crystal  space group  case  theory  remark  surface energy σ [J/m2]
ZrLaTe3(110)  C2/m  7.8 Å thin film  r²SCAN  -  0.5
VTi2WC4(11-20)  R3m  6.0 Å thin film  HSE  doubtful: it includes the strain energy of another functional's geometry  3.3